Relaxed structures from a DFT study of Co on Si's site near the interface of pseudomorphic Si0.75Ge0.25 on Si(001)

They can include metastable forms and reference structures, such as a clean host or a free molecule. Learned potentials proposed many of the starting structures, and made any amorphous part.

A periodic cell (CoGe30Si209, charge -3), relaxed in r2SCAN:
240
Lattice="12.174 0 0 0 12.174 0 0 0 32.9198" pbc="T T T"
Si 7.909 0.602 0.689
Si 11.556 1.859 0.695
Si 3.031 3.036 0.715
Si 6.672 4.29 0.692
Ge 10.336 5.477 0.718
Si 1.821 6.687 0.715
Si 5.462 7.929 0.71
Ge 9.114 9.137 0.716
Ge 0.622 10.311 0.695
Si 4.26 11.571 0.718
Ge 0 0.029 2.093
Si 3.646 1.219 2.086
Ge 7.298 2.445 2.085
Si 10.956 3.634 2.113
Si 2.393 4.852 2.068
Si 6.092 6.11 2.058
Si 9.735 7.311 2.124
Si 1.216 8.481 2.117
Si 4.84 9.742 2.089
Si 8.459 10.98 2.091
Ge 4.234 5.504 3.445
Si 7.893 6.716 3.44
Si 1.849 0.618 3.474
Si 5.456 1.806 3.465
Si 9.148 3.033 3.483
Si 0.588 4.281 3.468
Si 11.561 7.898 3.483
Si 3.024 9.143 3.473
Si 6.652 10.361 3.461
Ge 10.291 11.572 3.501
Si 6.071 0.01 4.844
Si 3.591 7.325 4.849
Si 7.269 8.524 4.788
Si 10.949 9.712 4.833
Si 2.447 10.981 4.83
Si 9.7 1.244 4.899
Ge 1.186 2.439 4.88
Ge 4.85 3.631 4.884
Ge 8.509 4.882 4.857
Si 12.156 6.081 4.865
Si 7.868 0.643 6.235
Si 1.8 6.693 6.233
Ge 5.46 7.892 6.214
Ge 9.1 9.094 6.202
Ge 0.597 10.375 6.223
Si 4.243 11.627 6.205
Si 11.505 1.832 6.283
Si 3.01 3.057 6.293
Si 6.686 4.261 6.273
Si 10.354 5.473 6.258
Si 3.635 1.231 7.627
Si 7.282 2.445 7.629
Si 10.917 3.658 7.649
Si 2.403 4.885 7.63
Si 6.054 6.059 7.636
Si 9.675 7.262 7.612
Si 1.186 8.512 7.589
Ge 4.864 9.798 7.604
Ge 8.509 10.977 7.636
Si 12.146 0.029 7.651
Si 1.807 0.634 8.991
Si 5.457 1.862 8.987
Si 9.085 3.047 9.026
Si 0.577 4.274 8.995
Si 4.234 5.454 8.997
Si 7.874 6.655 8.992
Ge 11.503 7.942 8.976
Ge 2.988 9.164 9.002
Si 6.683 10.35 9.028
Si 10.35 11.584 9.041
Si 1.228 2.46 10.349
Si 12.123 6.098 10.336
Ge 6.098 0.036 10.389
Si 9.708 1.225 10.385
Si 4.842 3.649 10.389
Si 8.423 4.856 10.398
Ge 3.632 7.29 10.406
Ge 7.267 8.487 10.413
Si 10.925 9.764 10.425
Si 2.363 11.003 10.388
Si 3.006 3.093 11.75
Ge 10.287 5.514 11.741
Si 1.723 6.707 11.706
Si 7.929 0.643 11.805
Ge 11.579 1.811 11.75
Si 6.608 4.3 11.816
Si 9.107 9.153 11.796
Si 0.593 10.344 11.779
Ge 4.206 11.608 11.788
Si 5.455 7.823 11.852
Si 2.514 5.004 13.046
Si 7.309 2.48 13.137
Si 1.229 8.515 13.119
Si 3.614 1.298 13.157
Ge 10.989 3.684 13.185
Si 9.638 7.319 13.162
Ge 4.856 9.712 13.181
Si 8.514 10.977 13.161
Si 0.012 12.146 13.164
Si 5.833 6.008 13.328
Si 1.851 0.557 14.515
Si 9.107 3.092 14.535
Si 0.746 4.291 14.475
Co 4.135 5.259 14.524
Si 7.805 6.674 14.525
Ge 11.536 7.926 14.502
Si 10.356 11.556 14.515
Ge 5.46 1.937 14.564
Si 3.046 8.992 14.563
Si 6.713 10.369 14.554
Si 3.788 7.053 15.764
Si 6.086 0.019 15.914
Ge 9.74 1.233 15.902
Ge 1.291 2.437 15.894
Si 8.525 4.9 15.917
Ge 0.06 6.058 15.914
Si 7.311 8.522 15.905
Si 10.958 9.763 15.914
Si 2.462 10.89 15.876
Si 4.962 3.865 15.996
Si 1.947 6.671 17.244
Si 5.475 7.869 17.231
Si 7.903 0.593 17.296
Si 11.604 1.837 17.286
Si 3.144 3.062 17.287
Si 10.362 5.461 17.276
Si 9.143 9.122 17.265
Si 0.636 10.342 17.257
Si 4.27 11.538 17.258
Si 6.785 4.247 17.361
Si 3.687 1.2 18.627
Si 10.98 3.647 18.648
Si 2.47 4.857 18.649
Si 9.769 7.297 18.628
Si 1.275 8.502 18.597
Si 4.888 9.705 18.609
Si 8.538 10.939 18.638
Si 0.031 12.167 18.628
Si 7.357 2.407 18.686
Si 6.132 6.097 18.652
Si 1.856 0.603 19.993
Si 5.504 1.807 20.008
Si 9.178 3.02 20.031
Si 0.638 4.256 20.002
Si 4.298 5.474 20.003
Si 7.951 6.699 20.011
Si 11.613 7.899 19.969
Si 3.071 9.124 19.989
Si 6.709 10.326 19.987
Si 10.376 11.555 19.989
Si 10.992 9.724 21.342
Si 9.778 1.193 21.377
Si 1.242 2.424 21.358
Si 4.894 3.642 21.363
Si 8.55 4.861 21.365
Si 0.025 6.083 21.357
Si 3.677 7.299 21.358
Si 7.331 8.518 21.368
Si 2.459 10.947 21.354
Si 6.111 12.152 21.359
Si 7.938 0.592 22.722
Si 11.599 1.813 22.732
Si 3.066 3.037 22.721
Si 6.72 4.251 22.723
Si 10.374 5.474 22.723
Si 1.849 6.692 22.72
Si 5.501 7.907 22.723
Si 9.163 9.127 22.716
Si 0.634 10.34 22.716
Si 4.283 11.555 22.72
Si 3.671 1.208 24.08
Si 7.324 2.421 24.081
Si 10.978 3.644 24.084
Si 2.451 4.863 24.081
Si 6.105 6.077 24.082
Si 9.758 7.298 24.082
Si 1.236 8.515 24.083
Si 4.887 9.73 24.083
Si 8.547 10.946 24.086
Si 0.025 12.16 24.089
Si 1.847 0.603 25.448
Si 5.496 1.818 25.442
Si 9.148 3.036 25.442
Si 0.626 4.258 25.447
Si 4.276 5.472 25.442
Si 7.93 6.69 25.443
Si 11.581 7.91 25.446
Si 3.06 9.127 25.445
Si 6.714 10.34 25.443
Si 10.368 11.562 25.45
Si 9.752 1.213 26.809
Si 1.231 2.43 26.807
Si 4.88 3.644 26.803
Si 8.531 4.859 26.804
Si 0.009 6.082 26.807
Si 3.662 7.297 26.803
Si 7.317 8.513 26.806
Si 10.969 9.733 26.809
Si 2.449 10.951 26.808
Si 6.099 12.165 26.805
Si 7.92 0.606 28.167
Si 11.577 1.828 28.17
Si 3.055 3.043 28.168
Si 6.701 4.255 28.167
Si 10.354 5.471 28.166
Si 1.835 6.696 28.166
Si 5.487 7.907 28.164
Si 9.139 9.129 28.169
Si 0.62 10.347 28.168
Si 4.271 11.563 28.171
Si 0.007 0 29.529
Si 3.656 1.217 29.533
Si 7.302 2.428 29.531
Si 10.96 3.65 29.538
Si 2.44 4.869 29.528
Si 6.082 6.078 29.527
Si 9.736 7.296 29.526
Si 1.224 8.521 29.531
Si 4.875 9.731 29.524
Si 8.524 10.956 29.532
Si 1.829 0.611 30.895
Si 5.476 1.828 30.902
Si 9.125 3.04 30.893
Si 0.617 4.265 30.894
Si 4.257 5.48 30.9
Si 7.904 6.696 30.885
Si 11.564 7.907 30.88
Si 3.053 9.126 30.892
Si 6.693 10.35 30.889
Si 10.352 11.575 30.888
Si 8.49 4.865 32.24
Si 0.014 6.095 32.248
Si 7.27 8.513 32.243
Si 10.948 9.734 32.221
Si 2.467 10.961 32.242
Si 9.738 1.218 32.26
Si 1.215 2.437 32.257
Si 4.852 3.652 32.266
Si 3.643 7.303 32.27
Si 6.081 12.17 32.26

A periodic cell (CoGe30Si209, charge -3), relaxed in r2SCAN:
240
Lattice="12.174 0 0 0 12.174 0 0 0 32.9198" pbc="T T T"
Si 7.902 0.598 0.687
Si 11.55 1.851 0.695
Si 3.025 3.03 0.716
Si 6.667 4.286 0.692
Ge 10.328 5.468 0.719
Si 1.814 6.678 0.714
Si 5.457 7.923 0.71
Ge 9.108 9.131 0.714
Ge 0.616 10.303 0.694
Si 4.255 11.564 0.719
Ge 12.165 0.018 2.089
Si 3.637 1.21 2.087
Ge 7.29 2.439 2.085
Si 10.945 3.622 2.113
Si 2.382 4.842 2.07
Si 6.083 6.103 2.059
Si 9.725 7.301 2.122
Si 1.204 8.468 2.112
Si 4.833 9.733 2.09
Si 8.449 10.973 2.087
Ge 4.225 5.491 3.444
Si 7.885 6.705 3.442
Si 1.838 0.605 3.472
Si 5.448 1.795 3.463
Si 9.138 3.018 3.488
Si 0.574 4.267 3.468
Si 11.55 7.884 3.481
Si 3.013 9.125 3.466
Si 6.647 10.347 3.462
Ge 10.28 11.561 3.495
Si 3.579 7.311 4.848
Si 7.262 8.509 4.794
Si 10.927 9.698 4.826
Si 2.429 10.958 4.821
Si 6.063 12.171 4.838
Si 9.688 1.223 4.903
Ge 1.166 2.422 4.881
Ge 4.836 3.616 4.883
Ge 8.497 4.869 4.858
Si 12.137 6.066 4.865
Si 7.861 0.609 6.239
Si 1.783 6.677 6.226
Ge 5.449 7.873 6.213
Ge 9.094 9.072 6.214
Ge 0.57 10.363 6.21
Si 4.231 11.6 6.184
Si 11.487 1.818 6.292
Si 2.991 3.037 6.286
Si 6.674 4.239 6.27
Si 10.338 5.458 6.266
Si 12.124 0.005 7.65
Si 3.611 1.194 7.601
Si 7.278 2.417 7.617
Si 2.38 4.866 7.62
Si 6.041 6.036 7.632
Si 9.668 7.24 7.632
Si 1.151 8.499 7.567
Ge 4.856 9.786 7.596
Si 10.89 3.643 7.662
Ge 8.489 10.943 7.658
Si 5.447 1.798 8.938
Si 1.791 0.607 8.98
Si 9.055 3.035 9.045
Si 0.557 4.261 8.998
Si 4.214 5.428 8.981
Si 7.856 6.63 9
Ge 11.504 7.917 8.998
Ge 2.952 9.171 8.953
Si 6.66 10.302 9.057
Si 10.335 11.562 9.054
Si 1.202 2.431 10.331
Si 4.83 3.575 10.313
Ge 3.579 7.301 10.334
Ge 6.09 0.01 10.391
Si 9.696 1.212 10.395
Si 8.368 4.841 10.426
Si 12.116 6.07 10.373
Si 10.901 9.738 10.44
Si 2.346 10.98 10.383
Ge 7.217 8.421 10.457
Si 3.013 3.022 11.684
Si 1.757 6.663 11.722
Si 7.917 0.64 11.813
Ge 11.573 1.8 11.758
Si 6.507 4.268 11.802
Ge 10.254 5.501 11.754
Si 9.072 9.128 11.808
Si 0.582 10.314 11.783
Ge 4.201 11.561 11.783
Si 5.347 7.747 11.855
Si 2.768 4.964 12.974
Si 3.631 1.265 13.136
Si 7.326 2.502 13.132
Si 1.215 8.478 13.124
Ge 11.081 3.712 13.191
Si 5.224 5.771 13.219
Si 9.557 7.289 13.184
Ge 4.85 9.668 13.186
Si 8.506 10.97 13.165
Si 0.019 12.131 13.163
Si 0.91 4.337 14.447
Si 1.866 0.552 14.509
Si 9.151 3.134 14.528
Ge 11.497 7.909 14.501
Si 10.355 11.559 14.515
Ge 5.463 1.964 14.552
Si 7.749 6.673 14.603
Si 3.037 8.977 14.573
Si 6.705 10.365 14.561
Co 5.639 5.951 15.326
Si 6.083 0.04 15.902
Ge 9.747 1.254 15.889
Ge 1.313 2.449 15.879
Si 4.911 3.931 15.901
Si 8.571 4.929 15.939
Ge 0.113 6.069 15.904
Si 3.826 7.125 15.885
Si 7.353 8.556 15.943
Si 10.969 9.769 15.914
Si 2.472 10.887 15.881
Si 7.905 0.617 17.282
Si 11.614 1.862 17.271
Si 3.156 3.113 17.263
Si 6.755 4.298 17.308
Si 10.417 5.469 17.286
Si 1.965 6.703 17.277
Si 5.529 7.934 17.299
Si 9.174 9.16 17.298
Si 0.642 10.358 17.259
Si 4.276 11.565 17.256
Si 0.043 0.022 18.618
Si 3.704 1.243 18.607
Si 9.8 7.313 18.631
Si 1.282 8.532 18.614
Si 4.903 9.765 18.649
Si 7.342 2.446 18.651
Si 11.004 3.658 18.658
Si 2.475 4.876 18.662
Si 6.149 6.117 18.673
Si 8.554 10.982 18.65
Si 1.872 0.637 19.978
Si 5.514 1.834 20
Si 9.172 3.047 20.009
Si 0.652 4.27 20.018
Si 4.307 5.493 20.01
Si 7.979 6.717 20.018
Si 11.627 7.923 19.985
Si 3.08 9.153 20.003
Si 6.732 10.365 20.009
Si 10.392 11.592 19.994
Si 10.999 9.752 21.345
Si 6.121 0.013 21.367
Si 9.779 1.226 21.373
Si 1.254 2.44 21.367
Si 4.904 3.66 21.364
Si 8.563 4.877 21.368
Si 0.036 6.1 21.365
Si 3.686 7.319 21.363
Si 7.346 8.538 21.368
Si 2.469 10.982 21.353
Si 7.947 0.617 22.728
Si 11.602 1.835 22.732
Si 3.078 3.052 22.727
Si 6.731 4.268 22.723
Si 10.385 5.488 22.728
Si 1.86 6.709 22.726
Si 5.513 7.924 22.722
Si 9.173 9.148 22.72
Si 0.642 10.366 22.716
Si 4.291 11.58 22.723
Si 0.025 0.006 24.09
Si 3.678 1.225 24.089
Si 7.331 2.441 24.088
Si 10.986 3.661 24.09
Si 2.459 4.877 24.085
Si 6.111 6.093 24.083
Si 9.765 7.314 24.084
Si 1.241 8.535 24.081
Si 4.894 9.748 24.082
Si 8.551 10.965 24.09
Si 1.849 0.617 25.449
Si 5.502 1.832 25.448
Si 9.155 3.05 25.448
Si 4.284 5.484 25.445
Si 7.936 6.703 25.445
Si 11.588 7.923 25.445
Si 3.065 9.141 25.443
Si 6.718 10.354 25.445
Si 0.634 4.271 25.451
Si 10.371 11.575 25.453
Si 6.1 0.001 26.808
Si 9.754 1.223 26.813
Si 1.232 2.441 26.811
Si 4.883 3.655 26.806
Si 8.534 4.871 26.807
Si 0.013 6.094 26.809
Si 3.664 7.309 26.802
Si 7.318 8.524 26.806
Si 10.97 9.743 26.81
Si 2.449 10.962 26.808
Si 7.922 0.612 28.169
Si 11.578 1.834 28.173
Si 3.057 3.049 28.171
Si 6.704 4.262 28.169
Si 10.357 5.479 28.168
Si 1.839 6.703 28.168
Si 5.488 7.914 28.164
Si 9.141 9.136 28.17
Si 0.622 10.353 28.169
Si 4.271 11.57 28.172
Si 0.006 0.003 29.53
Si 3.655 1.221 29.534
Si 7.3 2.432 29.534
Si 10.958 3.654 29.538
Si 2.438 4.874 29.529
Si 6.08 6.083 29.529
Si 9.735 7.301 29.526
Si 1.223 8.525 29.532
Si 4.873 9.735 29.525
Si 8.522 10.959 29.533
Si 1.828 0.61 30.896
Si 5.473 1.829 30.903
Si 9.123 3.041 30.893
Si 0.615 4.264 30.893
Si 4.255 5.48 30.901
Si 7.902 6.697 30.884
Si 11.562 7.906 30.88
Si 3.052 9.126 30.893
Si 6.69 10.35 30.89
Si 10.351 11.574 30.888
Si 8.483 4.863 32.239
Si 0.007 6.091 32.249
Si 7.264 8.511 32.242
Si 10.943 9.731 32.221
Si 2.462 10.958 32.244
Si 9.732 1.216 32.26
Si 1.21 2.435 32.258
Si 4.846 3.65 32.267
Si 3.638 7.3 32.271
Si 6.075 12.168 32.259

A periodic cell (CoGe30Si209, charge -2, net moment 1 μB), relaxed in r2SCAN:
240
Lattice="12.174 0 0 0 12.174 0 0 0 32.9198" pbc="T T T"
Si 7.915 0.597 0.69
Si 11.564 1.853 0.695
Si 3.038 3.031 0.714
Si 6.68 4.285 0.693
Ge 10.343 5.473 0.719
Si 1.829 6.683 0.713
Si 5.47 7.923 0.71
Ge 9.121 9.133 0.716
Ge 0.629 10.307 0.694
Si 4.269 11.564 0.716
Ge 0.013 0.024 2.091
Si 3.661 1.213 2.083
Ge 7.311 2.441 2.087
Si 10.969 3.631 2.111
Si 2.407 4.848 2.066
Si 6.105 6.106 2.06
Si 9.749 7.308 2.125
Si 1.229 8.478 2.113
Si 4.855 9.737 2.089
Si 8.472 10.976 2.091
Ge 4.248 5.495 3.444
Si 7.909 6.708 3.443
Si 1.866 0.607 3.469
Si 5.47 1.796 3.465
Si 9.163 3.027 3.482
Si 0.603 4.273 3.465
Si 11.579 7.893 3.482
Si 3.039 9.133 3.47
Si 6.668 10.351 3.463
Ge 10.306 11.566 3.5
Si 6.088 0 4.843
Si 3.611 7.317 4.848
Si 7.291 8.516 4.793
Si 10.972 9.709 4.835
Si 2.465 10.971 4.828
Si 9.721 1.239 4.898
Ge 1.213 2.43 4.871
Ge 4.869 3.623 4.883
Ge 8.531 4.875 4.859
Si 0.003 6.076 4.862
Si 7.888 0.634 6.23
Si 1.821 6.681 6.232
Ge 5.479 7.882 6.213
Ge 9.129 9.083 6.205
Ge 0.62 10.366 6.229
Si 4.261 11.612 6.205
Si 11.539 1.819 6.272
Si 3.031 3.046 6.29
Si 6.707 4.249 6.27
Si 10.381 5.463 6.257
Si 3.655 1.219 7.625
Si 7.304 2.433 7.625
Si 10.964 3.643 7.636
Si 2.429 4.875 7.629
Si 6.078 6.049 7.632
Si 9.713 7.252 7.617
Si 1.208 8.499 7.59
Ge 4.881 9.785 7.606
Ge 8.534 10.971 7.629
Si 0.002 0.025 7.653
Si 1.835 0.632 9.002
Si 5.476 1.846 8.985
Si 9.136 3.022 8.992
Si 0.612 4.264 9.005
Si 4.261 5.442 8.996
Si 7.904 6.646 8.981
Ge 11.543 7.92 8.996
Ge 3.007 9.145 9.007
Si 6.705 10.344 9.018
Si 10.376 11.572 9.034
Si 8.499 4.832 10.343
Ge 6.113 0.02 10.389
Si 9.737 1.212 10.377
Si 1.267 2.461 10.373
Si 4.87 3.636 10.384
Si 0.01 6.082 10.371
Ge 3.653 7.269 10.413
Ge 7.293 8.483 10.398
Si 10.946 9.755 10.42
Si 2.38 10.987 10.387
Si 6.706 4.247 11.734
Ge 10.319 5.505 11.736
Si 7.953 0.623 11.795
Ge 11.599 1.807 11.753
Si 3.049 3.097 11.783
Si 1.786 6.675 11.772
Si 5.486 7.814 11.832
Si 9.126 9.145 11.786
Si 0.604 10.34 11.777
Ge 4.221 11.576 11.788
Si 7.328 2.454 13.125
Si 1.235 8.517 13.124
Si 3.625 1.267 13.155
Ge 10.987 3.674 13.188
Si 2.548 4.963 13.163
Si 6.005 5.95 13.187
Si 9.671 7.319 13.15
Ge 4.865 9.68 13.192
Si 8.523 10.961 13.157
Si 0.016 12.139 13.166
Si 1.841 0.577 14.518
Ge 5.476 1.889 14.546
Si 9.105 3.08 14.533
Si 0.715 4.294 14.5
Co 4.263 5.475 14.53
Si 7.85 6.667 14.509
Ge 11.543 7.934 14.506
Si 10.354 11.554 14.515
Si 3.018 9.046 14.575
Si 6.718 10.352 14.55
Ge 9.727 1.225 15.903
Ge 1.259 2.442 15.904
Si 4.905 3.815 15.894
Si 8.511 4.887 15.91
Ge 0.027 6.07 15.93
Si 3.633 7.165 15.879
Si 7.286 8.499 15.892
Si 10.938 9.763 15.917
Si 2.435 10.924 15.888
Si 6.082 12.168 15.91
Si 5.443 7.888 17.238
Si 7.883 0.595 17.294
Si 11.577 1.84 17.294
Si 3.119 3.086 17.268
Si 6.716 4.26 17.298
Si 10.329 5.465 17.283
Si 1.852 6.719 17.323
Si 9.112 9.118 17.261
Si 0.605 10.357 17.267
Si 4.253 11.555 17.261
Si 0.004 0.004 18.638
Si 3.666 1.226 18.619
Si 6.092 6.096 18.634
Si 9.737 7.304 18.634
Si 4.866 9.723 18.619
Si 8.512 10.941 18.637
Si 7.315 2.431 18.653
Si 10.954 3.654 18.652
Si 2.442 4.871 18.652
Si 1.207 8.54 18.652
Si 1.837 0.617 19.989
Si 5.481 1.823 20.001
Si 9.137 3.034 20.015
Si 0.613 4.263 20.005
Si 4.27 5.482 20.004
Si 7.912 6.702 20.001
Si 11.558 7.918 20.003
Si 3.045 9.139 19.999
Si 6.685 10.339 19.995
Si 10.346 11.561 19.993
Si 9.744 1.208 21.368
Si 1.219 2.433 21.36
Si 4.872 3.652 21.362
Si 8.522 4.87 21.36
Si 0 6.091 21.361
Si 3.653 7.308 21.36
Si 7.302 8.523 21.365
Si 10.95 9.741 21.364
Si 2.44 10.965 21.358
Si 6.089 12.17 21.359
Si 7.914 0.604 22.724
Si 11.571 1.82 22.725
Si 3.045 3.045 22.721
Si 6.698 4.26 22.724
Si 10.348 5.479 22.721
Si 1.827 6.699 22.721
Si 5.477 7.914 22.724
Si 9.127 9.134 22.727
Si 0.611 10.351 22.717
Si 4.263 11.569 22.724
Si 3.653 1.22 24.084
Si 7.306 2.432 24.083
Si 10.958 3.65 24.082
Si 2.434 4.871 24.082
Si 6.087 6.086 24.084
Si 9.738 7.304 24.084
Si 1.217 8.525 24.082
Si 4.87 9.741 24.084
Si 8.52 10.957 24.091
Si 0.003 12.171 24.088
Si 1.829 0.61 25.447
Si 5.479 1.826 25.445
Si 9.132 3.041 25.445
Si 0.609 4.262 25.445
Si 4.261 5.477 25.444
Si 7.914 6.694 25.446
Si 11.565 7.914 25.445
Si 3.043 9.133 25.444
Si 6.694 10.347 25.449
Si 10.35 11.566 25.449
Si 6.085 -0.001 26.809
Si 9.74 1.218 26.811
Si 1.218 2.437 26.808
Si 4.87 3.651 26.805
Si 8.52 4.865 26.806
Si 12.172 6.087 26.807
Si 3.651 7.305 26.803
Si 7.306 8.519 26.807
Si 10.957 9.739 26.808
Si 2.436 10.958 26.808
Si 7.911 0.608 28.169
Si 11.568 1.83 28.171
Si 3.046 3.045 28.168
Si 6.693 4.257 28.169
Si 10.346 5.473 28.167
Si 1.827 6.698 28.166
Si 5.478 7.909 28.164
Si 9.131 9.131 28.17
Si 0.611 10.349 28.167
Si 4.26 11.566 28.172
Si 0.004 0.001 29.529
Si 3.652 1.22 29.534
Si 7.299 2.43 29.533
Si 10.956 3.653 29.538
Si 2.437 4.872 29.528
Si 6.079 6.082 29.528
Si 9.733 7.299 29.526
Si 1.221 8.523 29.529
Si 4.872 9.734 29.524
Si 8.521 10.958 29.532
Si 1.828 0.609 30.895
Si 5.475 1.826 30.903
Si 9.125 3.039 30.894
Si 0.616 4.264 30.893
Si 4.256 5.479 30.899
Si 7.903 6.695 30.885
Si 11.564 7.906 30.879
Si 3.053 9.124 30.891
Si 6.692 10.348 30.889
Si 10.352 11.572 30.888
Si 8.495 4.865 32.241
Si 0.018 6.095 32.248
Si 7.275 8.513 32.244
Si 10.953 9.733 32.222
Si 2.472 10.959 32.242
Si 9.742 1.217 32.261
Si 1.22 2.437 32.257
Si 4.857 3.652 32.266
Si 3.649 7.302 32.269
Si 6.087 12.169 32.26
